{"formula": "amorphous In-Ga mixed oxide with a molar In-to-Ga ratio of 2:1", "case": "13 O atoms (those within 4 Å of the defect) at an O vacancy (charge 0; the missing O was bonded to 2 In and 2 Ga; nearest metals In at 1.8 Å, Ga at 1.8 Å, In at 2.1 Å, Ga at 2.3 Å and Ga at 3.7 Å)", "xc": "r²SCAN", "remark": "not checked against measurements; a learned potential made the glass", "average initial-state O 1s core-level binding energy shift relative to the same atoms in the defect-free structure [eV]": 0.04}